Computed values

## triclinic ClIRb (P-1, No. 2), barium at the rubidium position (BaRb), 1 of 10 replaced
HSE results
calculated max. energy gap near E_F: 1.533 eV
calculated E_gap (HOMO-LUMO): 1.533 eV
total spin magnetic moment of the cell: 1 Bohr magnetons
largest on-site spin moment: 0.420 Bohr magnetons

## tetragonal Ni6RuZn (P4/mmm, No. 123), neutral hydrogen at an interstitial site (H_i), periodic cell with 32 atoms
GGA-PBEsol results
density of states within about 0.4 eV of the Fermi energy: 1.326 states/eV per atom

## rhombohedral Ga2SSe (R3m, No. 160), ultrathin sheet, 4 layers thick
r²SCAN+D3(BJ) results
cleavage energy E_cl: 0.28 J/m²

## Mg3ZnIn2 (P4/mmm), (110) surface, 6.7 Å film
r²SCAN results
work function φ: 3.88 eV

## trigonal Cl6LiRbTe (P312, No. 149), neutral krypton at an interstitial site (Kr_i), periodic cell with 27 atoms
r²SCAN+D4 results
calculated max. energy gap near E_F: 3.060 eV
calculated E_gap (HOMO-LUMO): 3.060 eV

## In5P3S3 (Pmm2)
TM results
optical transition energy (median): 4.551 eV

## monoclinic FeMn4Ni5 (P2/m, No. 10)
MACE-MPA-0 (machine-learned potential) results
bulk modulus B_0: 160 GPa

## cubic CoRuScZr (F-43m, No. 216)
r²SCAN results
a-axis length: 6.371 Å